Computed values

Fr2PdF5 (P4/mmm), -1% biaxial strain in the (001) plane by r2SCAN meta-GGA -> strain perpendicular to the (001) plane 0.347 %
Zn5Hg2S7 (I-4m2), -1% (001) biaxial strain by HSE06 hybrid DFT -> strain perpendicular to the (001) plane 1.217 %
Zn2Rh4TiGe (P4/mmm), +1% (001) biaxial strain by r2SCAN meta-GGA -> strain perpendicular to the (001) plane -1.285 %
RuTiHf2 (P4/mmm), -0.75% (001) biaxial strain by r2SCAN meta-GGA -> strain perpendicular to the (001) plane 0.767 %